HSE06 ΔSCF on r²SCAN+rVV10 geometries gives a Mn atom (in CHMnO2; bonded to O, and to 3 O of the surface) of the adsorbed product of the step O-Mn(EtCp)* + HCOOH → O-Mn(O2CH)* + EtCpH (earlier: Mn(EtCp)2 binds at O-H and loses EtCp as EtCpH) on hydroxylated α-cristobalite SiO2(101) (single silanols, 4.9 OH/nm²) (at a coverage of 0.61/nm²) (remark: not checked against measurements; the product may have lower forms; less sure, as electrons probably drifted into a level that the hole pulls down; about the mean of a spin-split line; less sure for a transition metal in a compound) a core-level Mn 2p3/2 binding-energy shift (relative to Mn bonded to 8 C in gaseous Mn(MeCp)(CO)3) of 1.78 eV.